Calculated properties

formula & case & method & remark & Te 3d BE shift vs. pristine crystal [eV] \\
\hline
zinc-blende CdTe & Cd monovacancy neighboring a Cl dopant on a Te site, charge -1, atom: Te with 3 Cd at 2.77 to 2.79 Å, 2.5 Å from the defect & HSE06 ΔSCF on r2SCAN geometries & such values missed their lab check, which had only other elements & -0.76 \\